First-principles data

With DD-PBE0, we obtain for rorisite (CaFCl) (with +1.2% equibiaxial strain applied parallel to (001)) a computed widest gap in the density of states around EF of 8.848 eV and a computed gap between the highest occupied and lowest unoccupied levels of 8.848 eV.